Simulation summary

Compound, Space group, System, Functional, Result, measured
diamond-cubic Ge, "Fd-3m, cubic", -, GFN1-xTB (tight binding), bulk modulus B0 69 GPa, bulk modulus = 77.2 GPa
ZnSb2O4, "P42/mbc, tetragonal", -, r2SCAN+rVV10, formation energy -1.52 eV per atom, -
ZrSi2-type HfGe2, -, "(001)-oriented surface, 5.6 Å film", r2SCAN, density of states N(E) averaged over approximately EF ± 0.2 eV 0.487 states/eV per atom, -
2H-CuGaO2, P63/mmc, "(11-20) surface, 7.4 Å film", HSEsol, calculated band gap Eg 2.12 eV, "bulk CuGaO2 (phase not stated): optical gap = 3.6 eV (direct absorption edge, at F and L points)"
InGaSeTe, "R3m, rhombohedral", "two-dimensional (2D) nanosheet, 1 layer", PBEsol, me* 0.14 m_e, -
HfVS4, "C2/m, monoclinic", "two-dimensional (2D) nanosheet, 1 layer", PBE+D3(BJ), avg. NN distance rNN 2.419 Å; thickness between the outermost atoms 2.979 Å; cell parameter a 3.420 Å; lattice parameter b 5.938 Å, -
CuAu-ordered CuInS2, -, "Ni_{Cu} center, 1 in 8", PBEsol, total spin moment ms of the cell 1.048 μB; maximum spin magnetic moment on a single atom 0.604 μB, -
Ba4SeS7, P1, -, LDA, hole effective mass (harmonic mean over directions) 1.296 m_e; polycrystalline shear modulus in the Voigt-Reuss-Hill approximation 13.36 GPa; VRH Young's modulus 36.43 GPa; frequency of the highest optical mode at Γ in the computed cell 465.1 cm-1; BaSe2–BaS2 mixing energy (C2/c endmembers as reference) 5.810 meV atom⁻¹; Poisson's ratio νH in the Hill approximation 0.363, -